rev-vdW-DF2 gives the reaction Rh(EtCp)(CO)2* + H* → Rh(CO)2* + EtCpH* on Rh(111) precovered with 10.2 H per nm² (1.57 nm² cell, EtCpH: 1-ethylcyclopentadiene) (remark: this method missed its lab check on clean surfaces' barriers; the barrier may be too high, as the path starts above the reactants' lowest state; the clean surface's value is doubtful; the clean surface's cell may differ in width) a ΔΔE_TS (covered − clean, each vs. gas phase) of 1.09 eV.

r2SCAN+rVV10//rev-vdW-DF2 gives the reaction AlH3(N(CH3)3)* → AlH3* + N(CH3)3* on Mo(110) precovered with 2.9 (CH3)3CN per nm² (simulation cell of 1.75 nm² in the surface plane) (remark: the same calculation in rev-vdW-DF2 missed its lab check on clean surfaces' barriers; the clean surface was searched harder than the layer; only an estimate, as no saddle converged; the clean surface's cell may differ in width) a ΔΔE_TS (covered − clean, each vs. gas phase) of 0.78 eV.

optB88-vdW//rev-vdW-DF2 gives the reaction Al(CH3)3* → Al(CH3)2* + CH3* on Al-terminated θ-CuAl2(001) precovered with 2.2 Me-amd per nm² (1.83 nm² cell, Me-amd: N,N'-dimethylacetamidinate) (remark: the same calculation in rev-vdW-DF2 missed its lab check on clean surfaces' barriers; the layer has a lower arrangement that the search missed; the clean surface's cell may differ in width) a ΔΔE_TS (covered − clean, each vs. gas phase) of -0.07 eV.

rev-vdW-DF2 predicts that the reaction Ru(acac)2(CO)2* → Ru(acac)(CO)2* + acac* on Ru(10-15) precovered with 10.6 B per nm² (1.69 nm² cell, acac: acetylacetonate) (remark: this method missed its lab check on clean surfaces' barriers; the barrier may be too high, as the path starts above the reactants' lowest state; the surface itself rearranges; the search may have missed a lower arrangement of the layer; the clean surface was searched harder than the layer; DFT didn't follow the whole path; it binds differently on the clean surface; the clean surface's value is doubtful) has a ΔΔE_TS (covered − clean, each vs. gas phase) of 1.08 eV.

r2SCAN+rVV10//rev-vdW-DF2 predicts that the reaction MoOBr* → MoBr* + O* on Si-terminated Mo3Si(110) precovered with 17.7 Si per nm² (1.35 nm² cell) (remark: the same calculation in rev-vdW-DF2 missed its lab check on clean surfaces' barriers; the saddle has no imaginary mode on a rigid slab; the search may have missed a lower arrangement of the layer) has a ΔΔE_TS (covered − clean, each vs. gas phase) of -0.53 eV.

r2SCAN+rVV10//rev-vdW-DF2 predicts that the reaction H2* → 2 H* on Ir(111) precovered with 7.8 CO per nm² (1.03 nm² cell) (remark: the same calculation in rev-vdW-DF2 missed its lab check on clean surfaces' barriers; DFT didn't follow the whole path; the clean surface's value is doubtful) has a ΔΔE_TS (covered − clean, each vs. gas phase) of 0.08 eV.